First-principles data

Crystal  Symmetry  System  Method  Remark  Result
polar orthorhombic (Pca21) HfO2 with Lu on 12.5% of the cation sites and compensating vacancies on 3.12% of the O sites  -  stress-free, one quasi-random Hf28Lu4O62 cell, uniform polarization reversal through the tetragonal structure  GGA-PBEsol  the same calculation in r2SCAN+rVV10 missed its lab check; the tetragonal structure is distorted; real films switch at far lower fields  intrinsic switching field from the maximum slope of the energy path, forward 13.2 MV/cm; intrinsic coercive field from the maximum slope of the switching path, backward 7.5 MV/cm
tetragonal Zr₅Te₄  I4/m  r2SCAN-relaxed structure  r²SCAN + SOC + Boltzmann transport with a constant mean free path  not checked against measurements  three-axis average of the transverse orbital MR at a field-mean free path product of 100 T nm 2.2 %; three-axis average of the transverse orbital MR at a field-mean free path product of 1000 T nm 64 %; orbital LMR at B × MFP = 100 T nm (mean of three axes) 1.1 %; orbital LMR at B × MFP = 1000 T nm (mean of three axes) 32 %
the reaction cyclo[C(CH)CHCHCHCH]* + O* → cyclo[C(C)CHCHCHCH]* + OH* on Ir(111)  -  -  harmonic transition-state theory on optB88-vdW//rev-vdW-DF2  the same calculation in rev-vdW-DF2 missed its lab check on barriers  log10 of the forward reaction rate per site in s⁻¹ at unit coverages and 200 °C -0.2; log10 of the forward reaction rate per site in s⁻¹ at unit coverages and 300 °C 2.2; log10 of the forward reaction rate per site in s⁻¹ at unit coverages and 400 °C 3.9; log10 of the reverse reaction rate per site in s⁻¹ at unit coverages and 300 °C 4.8
a Si dangling bond (backed by three N) near the interface of Si3N4 on the polar faces of Al0.25Ga0.75N  -  5.1 Å into the amorphous Si3N4 from interface 2, the N face, (000-1), of Al0.25Ga0.75N against Si3N4, total charge 0, reaction: Si-H + H′2 → Si-H′ + HH′  HSE  one path at one site in one model; the products have a lower arrangement; not checked against measurements  reverse barrier 0.64 eV; energy change of the reaction (products minus reactants) 1.66 eV
SiGe  F-43m  recoiling Si atom, bonded to 4 Ge, 144-atom cell at 0 K, kicked along [-1 -0.72 0.65], 11° from pointing at a bonded neighbour, on a line that passes 0.5 Å from the Ge atom 2.4 Å ahead, one trajectory after a recoil of 20.6 eV  r²SCAN molecular dynamics  -  time of maximum E_pot 133.8 fs; PKA displacement at the potential energy maximum 1.81 Å; minimum Ge–Ge pair separation r_min attained in the simulation box 2.27 Å; closest approach between any germanium atom and any silicon atom in the cell 1.51 Å; minimum Si–Si pair separation r_min attained in the simulation box 1.95 Å
H/Si(100)-(2×1) at 1 ML coverage (one H on each dimerized Si)  -  band of the bend of CH bonded to two C and Hf (the 5th highest in wavenumber of 6 such; 2 modes per cell) at the reacting site after the step Si-H* + HfCp(NMe2)3 → Si-Hf(C5H5)(NMe2)2* + HNMe2, slab model with a cell area of 1.2 nm²  r²SCAN+rVV10  not checked against measurements; this method's intensities are noisy on Si and Ge, and weak ones by twofold or more; the product may have lower forms  IR band intensity per simulation cell (electric field along the surface normal) 0.4 km/mol
the gas-phase dissociation SnMe3(OiPr) → SnMe3 + OiPr  -  -  ωB97M-V//ωB97X-D3(BJ)  not checked against measurements  BDE(0 K) 3.57 eV
the reaction SiBrN(CH3)2* → SiN(CH3)2* + Br* on Si-terminated TaSi2(10-12)  -  -  RPBE//rev-vdW-DF2  -  intrinsic activation energy of the surface step, from the adsorbed reactant 0.46 eV
amorphous Ta₂O₅ with 4.7 OH nm⁻² after the reaction O-H* + MoF₆ → O-MoF₅* + HF  -  reaction MoF5* + H2 → MoHF4* + HF, 1.27 nm² periodic slab model  HSE06-D3(BJ)//r²SCAN+rVV10  not checked against measurements; one patch of a glass that a learned potential made; the gaseous product is hardly bound there; the precursor's own reaction is doubtful; the slab has a lower form  reaction energy to the adsorbed products, relative to the separated reactants 0.92 eV
the reaction Al(acac)Cl2* → AlCl2* + acac* on Al/Ir-terminated IrAl(110)  -  acac: acetylacetonate  RPBE//rev-vdW-DF2  the reactant is unbound in this method, so this means little  intrinsic activation energy of the surface step, from the adsorbed reactant 0.40 eV
InGaZnO₄ in the amorphous state  -  In atom (bonded to 5 O at 2.05 to 2.37 Å), melt-quench model no. 5, without defects  LAK on r²SCAN geometries  such values missed their lab check, which had only other elements; a learned potential made the glass  C_Q (e²qQ/h) of ¹¹⁵In -253 MHz
hydroxylated monoclinic HfO₂(1̄11) with terminal and bridging OH densities of 2.3 and 2.3 nm⁻² respectively  -  band of the antisymmetric C-H stretch of CH3 bonded to N (the higher in wavenumber of 2 such; 2 modes per cell) at the reacting site after the step O-H* + SiMe2(NMe2)2 → O-SiMe2(NMe2)* + HNMe2, slab model with a cell area of 1.3 nm²  GGA-PBEsol  not checked against measurements; the product may have lower forms; rough, from few k-points  total in-plane IR intensity per cell (both components added) 15 km/mol
one Mg atom on free-standing monolayer 1T-HfSe2 with one Se vacancy in the upper face  -  where it lands from above  r²SCAN+rVV10  -  net atomic charge of Mg from Bader analysis 0.90 e; shortest Mg-Se distance 2.75 Å; shortest Mg-Hf distance 3.06 Å
orthorhombic ZrO₂ (zirconium dioxide)  Pca2₁  Mo dopant on a Zr site  HSE  -  d_min(Mo–O), q = -4 2.10 Å; distance of the Mo atom from the lattice site, charge -4 0.75 Å
4H-silicon carbide  -  F dopant on a C site next to a missing C atom, 4H polytype, charge -1, on the C site with 4 Si at 1.89 Å, atom: C with 4 Si at 1.85 to 2.20 Å, 2.8 Å from the defect  HSE06 ΔSCF on r²SCAN geometries  such values missed their lab check  ΔEB(C 1s) relative to the same site in the perfect lattice -0.86 eV; C 1s core-level binding energy shift relative to the average over C sites in the perfect crystal -0.88 eV
hexagonal TiB₂ (titanium diboride)  P6/mmm  W diffusion via vacancies, replacing titanium, with a titanium-site vacancy as its partner  optB86b-vdW on r²SCAN geometries  not checked against measurements; activation energies built on it missed their lab check  migration energy in the (001) plane 7.60 eV; upper-bound activation energy for migration in three dimensions 9.95 eV; highest transition-state energy among the impurity hops, referenced to the ground-state impurity–vacancy complex 7.60 eV
unimolecular decomposition of YCl₂(NCO)(g) to YCl(NCO)(g) and Cl(g)  -  -  CCSD(T)//ωB97X-D3(BJ)  not checked against measurements  BDE(0 K) 5.31 eV
amorphous oxide with a metal composition of In:Ga:Zn = 2:1:3  -  Zn atom (neighbours O at 1.93, 1.93, 1.98 and 2.01 Å; nearest metal Zn at 2.84 Å; 4.86 Å from the defect) at an O vacancy (charge +1; the missing O was bonded to 1 In and 2 Zn; nearest metals In at 1.4 Å, Zn at 2.5 Å, Zn at 2.8 Å, In at 3.0 Å and Zn at 3.2 Å)  r²SCAN  not checked against measurements; a learned potential made the glass; the isotropic part lacks core polarization; this form is never the stable one in HSE06  ⁶⁷Zn isotropic hyperfine parameter A_iso 18.8 MHz; smallest-magnitude principal component of the zinc-67 hyperfine interaction 17.2 MHz; intermediate-magnitude principal component of the zinc-67 hyperfine interaction 17.5 MHz; largest-magnitude principal value of the ⁶⁷Zn hyperfine tensor 21.7 MHz
the gas-phase ion-pair formation e⁻ + LuBr2 → LuBr⁺ + Br⁻ + e⁻  -  -  PBE0-D3(BJ)//ωB97X-D3(BJ)  not checked against measurements  reaction threshold energy from thermochemistry at 0 K 7.59 eV
indium gallium oxide (amorphous, 2 In per 1 Ga)  -  In atom (neighbours O at 2.09, 2.09, 2.13, 2.20, 2.37 and 2.38 Å; nearest metal Ga at 3.25 Å; 2.84 Å from the defect) at interstitial H (charge 0; as H on metal; nearest metals In at 2.1 Å, Ga at 2.7 Å, In at 2.8 Å, In at 3.2 Å and Ga at 3.2 Å)  LAK on r²SCAN geometries  a learned potential made the glass; the structure isn't a minimum in HSE06; this form is never the stable one in HSE06  integrated s spin density within the atom's PAW sphere -0.002 electrons; p-orbital spin population in the atom's PAW sphere -0.001 electrons; nd↑ − nd↓ in the atom's PAW sphere 0.002 electrons
RhZn13  C2/m  r2SCAN structure, axes c < b < a  r²SCAN + SOC + Boltzmann transport with a constant mean free path  the same calculation in r2SCAN missed its lab check; a component's sign depends on the scattering that is assumed  low-field ordinary Hall constant at 295 K, averaged over field directions (positive if hole-like) 1.02 ×10⁻¹⁰ m³/C
aqueous reaction PH(O)(OCH₂CH₃)-OCH₂CH₃ + OH⁻ (P–O bond scission)  -  associative pathway, 3 additional explicit waters, etchant concentration 1 mol/L  r²SCAN-D4/SMD//B3LYP-D4  this method missed its lab check  overall free-energy barrier ΔG‡ (25 °C, largest climb from the reactants or any earlier minimum) 64.5 kJ mol⁻¹; log10(k_Eyring/s⁻¹) per bond at 25 °C with 1 mol/L etchant 1.5
YCo2Si2  I4/mmm  -  r²SCAN  not checked against measurements  ρλ along the a axis at constant λ 18.4 ×10⁻¹⁶ Ω m²; resistivity–mean free path product for transport along c, constant-λ approximation 10.9 ×10⁻¹⁶ Ω m²; (ρ₀λ)_avg, average over transport directions, constant mean free path 14.9 ×10⁻¹⁶ Ω m²
fourth intermediate in the aqueous cleavage of the Si-N bond of Si(NH2)2F-NHSiH3 (a cluster model of silicon nitride) by HF  -  3 further explicit waters, etchant at 1 mol/L, associative path; at this point: adduct  B3LYP-D4/C-PCM  -  length of the Si–N bond to the leaving group 1.956 Å; Si–O bond distance (new bond) 1.701 Å; angle of the new bond relative to the bond to the leaving group 92 degrees